Calculated properties

[r2SCAN+SOC] Pd2B (Pnnm), Ge substituting for Pd, 1 in 16: density of states within about 0.4 eV of the Fermi level = 0.246 states/eV per atom
[GGA-PBEsol] Sr₃ScRhO₆ (#167), iridium replacing rhodium (Ir(Rh)), substitution level 1/4: calculated widest gap near the Fermi level = 2.181 eV, calculated gap between filled and empty levels = 2.181 eV
[GGA-PBEsol] Hf₂Nb₂In (#139), aluminum replacing indium (Al(In)), substitution level 1/5: substitution energy = -0.09 eV
[r²SCAN] ScIn₄GaN₆ (#143), neutral indium vacancy (V(In)) (site 1 of 2), cell size N_atoms = 36: calculated widest gap near the Fermi level = 0.387 eV, calculated gap between filled and empty levels = 0.387 eV